DFT results

## MgAg2SiSe4 (I-4)
DFT-r2SCAN results
remark: without LO-TO splitting
highest zone-center phonon: 397 cm-1